Simulation summary

r2SCAN on HSE06 geometries predicts that Cl_O-Zr_Al in alpha-Al2O3 (charge 0, spin 1, about C1 symmetry, nucleus: Cl with 3 Al at 2.11 to 2.26 Å and 1 Zr at 2.35 Å, part of the defect, 2.35 Å from the atom with the most spin) (remark: the ground state is unsure; the isotropic part lacks core polarization; in a test radical the isotropic part was over 25% off the all-electron value) has an isotropic part of the ³⁵Cl hyperfine interaction of -4.30 MHz and a ³⁵Cl dipolar hyperfine constant T (A∥ = a_iso + 2T) of 1.37 MHz.